harmonic transition-state theory on r²SCAN+rVV10//rev-vdW-DF2 run on reaction Ru(EtCp)(dmpd)* + O* → Ru(CH3C(CH)CHC(CH2)CH3)(EtCp)* + OH* on Ru(0001) precovered with 7.5 O per nm², 1.59 nm² cell, dmpd: 2,4-dimethylpentadienyl (remark: the same calculation in rev-vdW-DF2 missed its lab check on clean surfaces' barriers; may be too fast, as any rise to the separated fragments isn't counted) finished: log10 of the forward rate constant in s⁻¹ at 200 °C, per site at unit coverages = 6.6, log10 of the forward rate constant in s⁻¹ at 300 °C, per site at unit coverages = 7.8, log10 of the forward rate constant in s⁻¹ at 400 °C, per site at unit coverages = 8.7
harmonic transition-state theory on rev-vdW-DF2 run on the reaction MoOI4* → MoI4* + O* on Mo(321) (remark: this method missed its lab check on barriers; only an estimate, as no saddle converged; further bonds break past the saddle) finished: log10 k_f(200 °C) in s⁻¹ = 11.3, log10 k_f(300 °C) in s⁻¹ = 11.5, log10 k_f(400 °C) in s⁻¹ = 11.7, log10 of the reverse rate constant in s⁻¹ at 300 °C, per site at unit coverages = 9.7, log10 of the reactive sticking coefficient at 300 °C = 0.0